Simulation summary

At the r2SCAN meta-GGA level, an O atom (bonded to 3 In at 2.07 to 2.14 Å) in a-InGaZnO₄ model prepared by cooling at 270 K/ps (sample 2, generated by quenching, no defect introduced) (remark: such values missed their lab check; a learned potential made the glass) shows a ¹⁷O quadrupolar coupling constant C_Q of 5.44 MHz and an electric field gradient asymmetry parameter of 0.17.